DFT results

Crystal; Symmetry; System; Method; Remark; Result
Ti3CAs; Cmcm, No. 63; -; PBEsol; -; density of states within about 0.4 eV of the Fermi level 0.491 states/eV per atom
CoY2S; P21/m, No. 11; -; PBEsol; -; "density of states within about 0.4 eV of the Fermi level 0.693 states/eV per atom; spin polarisation near the Fermi level -15.10 %; largest spin moment on one atom 0.716 μB"
Zr3SeTe5; P3m1, No. 156; neutral interstitial H atom, 36-atom simulation cell; r2SCAN+D3(BJ); -; density of states within about 0.4 eV of the Fermi level 0.241 states/eV per atom
Cu2ZnAlSe4; I-42m; Ga substituting for Al, 1 in 4; SCAN+rVV10; -; density of states within about 0.4 eV of the Fermi level 0.489 states/eV per atom
Sn4NbS6Se4; P3m1, No. 156; -; r2SCAN+D3(BJ); -; density of states within about 0.4 eV of the Fermi level 0.166 states/eV per atom
CaNi4AsP2; P4/mmm; neutral P-on-As antisite, 32-atom cell; r2SCAN; -; density of states within about 0.4 eV of the Fermi level 0.615 states/eV per atom
Hf6C5; R-3m, No. 166; neutral C monovacancy (5-fold site), 33-atom simulation cell; HSE12s; -; density of states within about 0.4 eV of the Fermi level 0.286 states/eV per atom
Zr2Ti4NbN7; Immm; -; vdW-DF-C09; -; density of states within about 0.4 eV of the Fermi level 0.415 states/eV per atom
Mo5Sc; Cmmm, No. 65; neutral Sc-on-Mo antisite defect (next to 6 Mo and 2 Sc), 36-atom simulation cell; HSE06; -; density of states within about 0.4 eV of the Fermi level 0.551 states/eV per atom
Zn2PtBa2; C2/m, No. 12; Pd replacing Pt, 1/6 substitution; LDA; -; density of states within about 0.4 eV of the Fermi level 0.610 states/eV per atom
ordered Ge0.125Si0.875; R-3m, No. 166; +0.8% biaxial epitaxial strain on (0001), i.e. {111} referred to the cubic parent cell; HSE06; -; density of states within about 0.4 eV of the Fermi level 0.382 states/eV per atom
half-Heusler NiErSb; -; Si replacing Sb, 1/8 substitution; r2SCAN; -; "density of states within about 0.4 eV of the Fermi level 0.507 states/eV per atom; spin polarisation near the Fermi level -47.69 %; net spin moment of the cell 24.09 μB; largest spin moment on one atom 2.952 μB"
Ti3Zn3N; Fd-3m; Sn substituting for Ti, 1 in 12; r2SCAN; -; density of states within about 0.4 eV of the Fermi level 0.612 states/eV per atom
ZrScN; P3m1, No. 156; O replacing N, 1/9 substitution; OFR2; -; density of states within about 0.4 eV of the Fermi level 0.753 states/eV per atom
AgBa2B2O6; C2/m, No. 12; Si replacing B, 1/6 substitution; r2SCAN; doubtful: the average over energy may be far from the value at the Fermi level itself, and can even change the other way; density of states within about 0.4 eV of the Fermi level 0.116 states/eV per atom
Ir4La2GeAs3; P-4m2, No. 115; neutral Ge-on-As antisite defect (5-fold site), 30-atom simulation cell; HSE06; -; density of states within about 0.4 eV of the Fermi level 0.359 states/eV per atom
AlRh3Ca2Si4; P-4m2, No. 115; -; LDA; -; density of states within about 0.4 eV of the Fermi level 0.509 states/eV per atom
Ir2Nb; I41/amd, No. 141; -; LDA; -; density of states within about 0.4 eV of the Fermi level 0.620 states/eV per atom
InY3O; P63/mmc, No. 194; -; PBEsol; -; density of states within about 0.4 eV of the Fermi level 0.821 states/eV per atom
AgAu6; P4/mmm, No. 123; Zn replacing Ag, 1/4 substitution; LDA; -; density of states within about 0.4 eV of the Fermi level 0.263 states/eV per atom
ZnY8As3Te4; R-3m, No. 166; -; BEEF-vdW; -; density of states within about 0.4 eV of the Fermi level 0.452 states/eV per atom
Ga2NbMg; P4/mmm, No. 123; -; HSE06; -; density of states within about 0.4 eV of the Fermi level 0.380 states/eV per atom
CuNi5Te8; I-4m2; -; PBEsol; -; density of states within about 0.4 eV of the Fermi level 0.616 states/eV per atom
Pd2PtRu3Si3; Pm, No. 6; neutral Ru-on-Si antisite defect (site 3 of 3), 36-atom simulation cell; r2SCAN+SOC; -; density of states within about 0.4 eV of the Fermi level 0.659 states/eV per atom